{"compound": "HfSiO4", "space_group": "I41/amd", "system": "F on O's site, net spin 1 μB at charge 0 and 0 μB at charge -1", "method": "r2SCAN + one-dimensional multiphonon theory with HSE06 coupling", "remark": "one charge is never the lowest (negative U); other routes probably dominate; such values missed their lab check badly, and real capture can be far faster", "σ_p(T = 300 K) for direct multiphonon capture of a hole at a defect of charge -1 [cm²]": 7.3e-24}
{"compound": "c-silicon", "system": "Ni interstitial paired with a substitutional Ga atom, net magnetization 1 μB (q = 0), 0 μB (q = -1)", "method": "HSE06 + one-dimensional multiphonon theory", "remark": "other routes probably dominate; depends on where the coupling is taken; such values missed their lab check badly, and real capture can be far faster", "direct MPE electron capture cross section at 300 K (initial charge 0) [cm²]": 1.4e-20, "direct MPE electron capture cross section at 150 K (initial charge 0) [cm²]": 1.1e-22, "direct MPE electron capture cross section at 450 K (initial charge 0) [cm²]": 1.9e-19, "direct multiphonon electron capture coefficient at 300 K for the defect in charge state 0 [cm³/s]": 2.9e-13, "thermal activation energy of σ_n near 300 K, electron capture at q = 0 [eV]": 0.18}
{"compound": "rutile TiO2", "space_group": "P42/mnm", "system": "vacancy of Ti, net spin 2 μB at charge 0 and 1 μB at charge -1", "method": "HISS + one-dimensional multiphonon theory with HSE06 coupling", "remark": "one charge is never the lowest (negative U); one vibration describes it poorly; depends on the cell's size; the host also self-traps holes; other routes probably dominate; such values missed their lab check badly, and real capture can be far faster", "σ_p(T = 300 K) for direct multiphonon capture of a hole at a defect of charge -1 [cm²]": 1e-14}
{"compound": "monoclinic HfO2", "space_group": "P21/c", "system": "C on O's site next to La on Hf's site, on the O site with 4 Hf neighbours at a mean 2.20 Å, net spin 0 μB at charge -1 and 1 μB at charge -2, in a metastable form at charge -2", "method": "HISS + one-dimensional multiphonon theory with HSE06 coupling", "remark": "a lower electronic state was found; from an extrapolated curve; such values missed their lab check badly, and real capture can be far faster", "direct MPE electron capture cross section at 300 K (initial charge -1) [cm²]": 2.4e-18}
{"compound": "InGaZnO4", "space_group": "P2/m", "system": "Li on Zn's site next to interstitial F, with its cations ordered, net spin 3 μB at charge +1 and 2 μB at charge 0, in a metastable form at charge 0", "method": "DD-r2SCAN + one-dimensional multiphonon theory with HSE06 coupling", "remark": "the same atoms are lower as another defect; from an extrapolated curve; such values missed their lab check badly, and real capture can be far faster", "σ_p(T = 300 K) for direct multiphonon capture of a hole at a defect of charge 0 [cm²]": 1.9e-14}
{"compound": "bixbyite indium oxide", "system": "Cd-for-In substitution, In site with O coordination number 6 and average bond distance 2.19 Å, supercell moment 2 μB for charge +1, 1 μB for charge 0", "method": "HSE06 + one-dimensional multiphonon theory", "remark": "the same atoms are lower as another defect; from an extrapolated curve; other routes probably dominate; such values missed their lab check badly, and real capture can be far faster", "direct MPE electron capture cross section at 300 K (initial charge +1) [cm²]": 7.2e-23, "direct MPE electron capture cross section at 150 K (initial charge +1) [cm²]": 4e-24, "direct MPE electron capture cross section at 450 K (initial charge +1) [cm²]": 1e-21, "direct multiphonon electron capture coefficient at 300 K for the defect in charge state +1 [cm³/s]": 1.8e-15, "thermal activation energy of σ_n near 300 K, electron capture at q = +1 [eV]": 0.15}
{"compound": "corundum (alumina)", "system": "Si-for-Al substitution, overall spin moment 1 μB when the defect charge is 0, 0 μB when it is -1, metastable arrangement when it is 0", "method": "DD-r2SCAN + one-dimensional multiphonon theory with HSE06 coupling", "remark": "it has rearranged away from the named sites; one charge is never the lowest (negative U); such values missed their lab check badly, and real capture can be far faster", "direct MPE electron capture cross section at 300 K (initial charge 0) [cm²]": 1e-14}
{"compound": "4H-silicon carbide", "system": "vacant Si site paired with an Al-for-Si substitution, one Si(h) and one Si(k) site, total magnetic moment 1 μB in charge state 0 and 2 μB in charge state -1, metastable configuration for charge 0", "method": "HSE06 + one-dimensional multiphonon theory", "remark": "the same atoms are lower as another defect; may be a broken-symmetry spin state; the spin is unsure; the pair isn't bound at some charges; other routes probably dominate; such values missed their lab check badly, and real capture can be far faster", "σ_p(T = 300 K) for direct multiphonon capture of a hole at a defect of charge -1 [cm²]": 1.6e-15, "σ_p(T = 150 K) for direct multiphonon capture of a hole at a defect of charge -1 [cm²]": 2.7e-15, "σ_p(T = 450 K) for direct multiphonon capture of a hole at a defect of charge -1 [cm²]": 1.3e-15, "hole capture coefficient C_p at 300 K by direct multiphonon capture, initial charge state -1 [cm³/s]": 1.4e-08, "activation energy of the hole capture cross section near 300 K for charge state -1 [eV]": -0.02}
{"compound": "2H-aluminum nitride", "system": "As-for-Al substitution, net magnetization 1 μB (q = -1), 0 μB (q = -2)", "method": "DD-r2SCAN + one-dimensional multiphonon theory with HSE06 coupling", "remark": "one charge is never the lowest (negative U); such values missed their lab check badly, and real capture can be far faster", "direct MPE electron capture cross section at 300 K (initial charge -1) [cm²]": 1.3e-18}
{"compound": "HfZrO4", "space_group": "Pc", "system": "Mg on Hf's site next to a vacancy of O, on the O site with 2 Hf + 1 Zr neighbours at a mean 2.11 Å, net spin 0 μB at charge 0 and 1 μB at charge -1", "method": "HSE06 + one-dimensional multiphonon theory", "remark": "from an extrapolated curve; near or past the s-wave limit, so it only shows fast capture; such values missed their lab check badly, and real capture can be far faster", "direct MPE electron capture cross section at 300 K (initial charge 0) [cm²]": 3.1e-14, "direct MPE electron capture cross section at 150 K (initial charge 0) [cm²]": 4.7e-14, "direct MPE electron capture cross section at 450 K (initial charge 0) [cm²]": 2.4e-14, "direct multiphonon electron capture coefficient at 300 K for the defect in charge state 0 [cm³/s]": 2.7e-07, "thermal activation energy of σ_n near 300 K, electron capture at q = 0 [eV]": -0.02}
{"compound": "rutile tin dioxide", "space_group": "P42/mnm", "system": "Co-for-Sn substitution, overall spin moment 3 μB when the defect charge is 0, 4 μB when it is -1, metastable arrangement when it is 0", "method": "HSE06 + one-dimensional multiphonon theory", "remark": "a lower electronic state was found; from an extrapolated curve; other routes probably dominate; such values missed their lab check badly, and real capture can be far faster", "σ_p(T = 300 K) for direct multiphonon capture of a hole at a defect of charge -1 [cm²]": 1.1e-17, "σ_p(T = 150 K) for direct multiphonon capture of a hole at a defect of charge -1 [cm²]": 2.3e-17, "σ_p(T = 450 K) for direct multiphonon capture of a hole at a defect of charge -1 [cm²]": 6.6e-18, "hole capture coefficient C_p at 300 K by direct multiphonon capture, initial charge state -1 [cm³/s]": 1.1e-10, "activation energy of the hole capture cross section near 300 K for charge state -1 [eV]": -0.03}
{"compound": "wurtzite gallium nitride", "space_group": "P63mc", "system": "Ta interstitial, overall spin moment 1 μB when the defect charge is +4, 0 μB when it is +3, metastable arrangement when it is +4", "method": "HSE06 + one-dimensional multiphonon theory", "remark": "the same atoms are lower as another defect; an unsure charge correction; other routes probably dominate; the repulsion is overstated; such values missed their lab check badly, and real capture can be far faster", "σ_p(T = 300 K) for direct multiphonon capture of a hole at a defect of charge +3 [cm²]": 4.5e-23, "σ_p(T = 450 K) for direct multiphonon capture of a hole at a defect of charge +3 [cm²]": 2.6e-22, "hole capture coefficient C_p at 300 K by direct multiphonon capture, initial charge state +3 [cm³/s]": 4.5e-16, "activation energy of the hole capture cross section near 300 K for charge state +3 [eV]": 0.12}
{"compound": "β-gallium oxide", "system": "Bi-for-Ga substitution, Ga site with O coordination number 6 and average bond distance 2.00 Å, supercell moment 0 μB for charge +2, 1 μB for charge +1", "method": "r2SCAN + one-dimensional multiphonon theory with HSE06 coupling", "remark": "from an extrapolated curve; such values missed their lab check badly, and real capture can be far faster", "direct MPE electron capture cross section at 300 K (initial charge +2) [cm²]": 5.5e-14}
{"compound": "bixbyite yttrium oxide", "system": "Zn-for-Y substitution, at the Y site with 6 O neighbors (average distance 2.28 Å), spin moment 3 μB in the +2 charge state and 2 μB in the +1 charge state, with the +2 charge state in a metastable structure", "method": "HISS + one-dimensional multiphonon theory with HSE06 coupling", "remark": "the same atoms are lower as another defect; the carrier changes its orbital on the way; the host also self-traps holes; such values missed their lab check badly, and real capture can be far faster", "σ_p(T = 300 K) for direct multiphonon capture of a hole at a defect of charge +1 [cm²]": 1.4e-20}
{"compound": "argutite (germanium dioxide)", "system": "As-for-Ge substitution, net magnetization 1 μB (q = 0), 0 μB (q = -1)", "method": "HSE06 + one-dimensional multiphonon theory", "remark": "one charge is never the lowest (negative U); such values missed their lab check badly, and real capture can be far faster", "direct MPE electron capture cross section at 300 K (initial charge 0) [cm²]": 5.2e-15, "direct MPE electron capture cross section at 150 K (initial charge 0) [cm²]": 4.1e-15, "direct MPE electron capture cross section at 450 K (initial charge 0) [cm²]": 7.8e-15, "direct multiphonon electron capture coefficient at 300 K for the defect in charge state 0 [cm³/s]": 1.2e-07, "thermal activation energy of σ_n near 300 K, electron capture at q = 0 [eV]": 0.02}
{"compound": "carbon", "space_group": "Fd-3m", "system": "substitutional Se atom, net magnetization 1 μB (q = +1), 0 μB (q = 0)", "method": "HISS + one-dimensional multiphonon theory with HSE06 coupling", "remark": "from an extrapolated curve; other routes probably dominate; such values missed their lab check badly, and real capture can be far faster", "direct MPE electron capture cross section at 300 K (initial charge +1) [cm²]": 3.9e-21}
{"compound": "β-Si3N4", "space_group": "P63/m", "system": "P on Si's site next to interstitial O, net spin 1 μB at charge -2 and 0 μB at charge -3, in a metastable form at charge -2", "method": "HISS + one-dimensional multiphonon theory with HSE06 coupling", "remark": "it has rearranged away from the named sites; one charge is never the lowest (negative U); the repulsion is overstated; such values missed their lab check badly, and real capture can be far faster", "direct MPE electron capture cross section at 300 K (initial charge -2) [cm²]": 2e-22}